Calculations on Al₂AsP (P4̄m2) (fixed Ga₂AsP cell) with PBE yield a lowest zone-center optical phonon frequency (negative if imaginary) of 121.3 cm⁻¹, a mean high-frequency relative permittivity of 8.814 and an orientationally averaged refractive index in the long-wavelength limit of 2.969.